{"formula": "amorphous Al2O3 with 7.2 OH groups/nm²", "case": "F atom (bonded to Ta; one of 4 alike) of intact adsorbed TaF5, θ = 0.90 nm⁻²", "xc": "PBEsol ΔSCF on r2SCAN+rVV10 geometries", "remark": "not checked against measurements; one small patch, and a learned potential made the glass; the surface is metastable, as it has a lower form; a bond of the surface opens", "F 1s BE shift from the 5-atom average of F bonded to Ta in gas-phase TaF5 [eV]": -3.56}